The band of the Si-H stretch of SiH bonded to four Si (one mode per cell) at the reacting site after the step SiH4(g) → SiH3* + H* (at an adatom and the nearest rest atom (bare Si and bare Si)) on clean Si(111)-2×2 with adatoms (1.5 nm² cell) was studied in rev-vdW-DF2 (remark: not checked against measurements; the product may have lower forms), where its infrared intensity I⊥ (per cell, field perpendicular to the surface plane) equals 49 km/mol.
Within DFT-PBEsol, the band of the antisymmetric N-H stretch of weakly hydrogen-bonded NH2 bonded to Si (3 modes per cell) at the reacting site before the step N-H* + Si(nPr)Cl3 → N-Si(nPr)Cl2* + HCl on β-Si3N4(0001) (NH2: 6.0 nm⁻², NH: 6.0 nm⁻²) (1.5 nm² cell) (remark: not checked against measurements) is found to have an infrared intensity I⊥ (per cell, field perpendicular to the surface plane) of 23 km/mol.
Within rev-vdW-DF2, the band of the umbrella of CH3 bonded to O (mixed with the antisymmetric deformation of CH3 bonded to O; 3 modes per cell) at the reacting site after the step O-H* + Si(nPr)(OMe)3 → O-Si(nPr)(OMe)2* + MeOH on hydroxylated (101) face of α-cristobalite SiO2 with 4.9 OH nm⁻² present as single silanols (1.6 nm² cell) (remark: not checked against measurements; the product may have lower forms) is found to have an infrared intensity I⊥ (per cell, field perpendicular to the surface plane) of 3.3 km/mol.
The band of the bend of OH bonded to two Al (the 2nd highest in wavenumber of 3 such; one mode per cell) at the reacting site before the step O-H* + HfCl4 → O-HfCl3* + HCl on hydroxylated α-Al2O3(0001) slab bearing 15.3 bridging OH per square nanometer of surface (1.4 nm² cell) was studied in rev-vdW-DF2 (remark: not checked against measurements; less sure, as it couples to atoms that were held), where its infrared intensity I⊥ (per cell, field perpendicular to the surface plane) equals 0.0 km/mol.
The band of the bend of OH bonded to three Hf (mixed with the bend of OH bonded to two Hf; the higher in wavenumber of 2 such; one mode per cell) at the reacting site after the step O-H* + HfCl4 → O-HfCl3* + HCl on hydroxyl-covered monoclinic HfO2(001) with 7.6 bridged OH groups per nm² (1.1 nm² cell) was studied in rev-vdW-DF2 (remark: not checked against measurements; the product may have lower forms), where its infrared intensity I⊥ (per cell, field perpendicular to the surface plane) equals 59 km/mol.
Within DFT-PBEsol, the band of the Si-H stretch of SiH bonded to three Ge (one mode per cell) at the reacting site before the step Si-H* + HfCl4 → Si-HfCl3* + HCl on Si0.5Ge0.5(100)-(2×1), with one H on each dimer atom (1.2 nm² cell) (remark: not checked against measurements; one random arrangement of the alloy; rough, from few k-points) is found to have a total in-plane IR intensity per cell (both components added) of 18 km/mol.
The band of the Hf-Cl stretch of Cl bonded to Hf (2 modes per cell) at the reacting site after the step HfCl4 → HfCl3* + Cl* on bare Ge(100), with buckled dimers (p(2×2)) (1.3 nm² cell) was studied in DFT-PBEsol (remark: not checked against measurements; the product may have lower forms), where its infrared intensity I⊥ (per cell, field perpendicular to the surface plane) equals 31 km/mol.
Within r²SCAN+rVV10, the band of the bend of OH bonded to two Ga (the highest in wavenumber of 6 such; 2 modes per cell) on hydroxylated β-Ga2O3(010) surface with 5.8 terminal and 5.8 bridging OH groups per nm² (1.4 nm² cell) (remark: not checked against measurements; noisy force constants) is found to have an infrared intensity I⊥ (per cell, field perpendicular to the surface plane) of 0.1 km/mol.